Calculated properties

Crystal	Theory	Remark	Result
hexagonal Pt2Si3 (0001) grown on tetragonal CoPt (100)	r2SCAN+rVV10	-	work of separation W_sep 4.31 J m⁻²; shortest interfacial contact distance 2.29 Å; work function of Pt2Si3 minus that of CoPt -0.62 eV
ScB2 (10−11) covered by Ag (111)	r2SCAN+rVV10	-	work of separation W_sep 2.05 J m⁻²; adhesion work (no more than twice the surface energy of the metal) 2.05 J m⁻²; contact angle θ 49 °; interface spacing 2.24 Å
rhombohedral ZnPtF6 (01-12) grown on triclinic CaGe2O5 (10-1)	r2SCAN+rVV10	-	work of separation W_sep 1.17 J m⁻²; shortest interfacial contact distance 1.89 Å; potential step due to the interface dipole 2.26 eV
cubic HfRu (100) grown on rhombohedral HgIn (11-20)	r2SCAN+rVV10	-	work of separation W_sep 3.26 J m⁻²; shortest interfacial contact distance 2.78 Å; work function of HfRu minus that of HgIn -0.07 eV
Fm-3m CaF2(111) on R3m GeTe(11-20)	r2SCAN+rVV10	-	work of separation W_sep 0.26 J m⁻²; shortest interfacial contact distance 2.09 Å; potential step due to the interface dipole -0.55 eV
hexagonal PbI2 (0001) [4H polytype] grown on ReO3-type ScF3 (110)	r2SCAN+rVV10	-	work of separation W_sep 0.11 J m⁻²; shortest interfacial contact distance 3.36 Å; potential step due to the interface dipole -0.11 eV
face-centered cubic Au (100) grown on orthorhombic Sn2S3 (001)	r2SCAN+rVV10	this method failed a lab check: work of separation	work of separation W_sep 0.73 J m⁻²
tetragonal AlGaAs2 (112) [zincblende (110)] grown on tetragonal InGaAs2 (112) [zincblende (110)], coincidence cell 2	r2SCAN+rVV10	-	ideal work of separation 1.65 J m⁻²; shortest interfacial contact distance 2.45 Å; interface dipole barrier 0.12 eV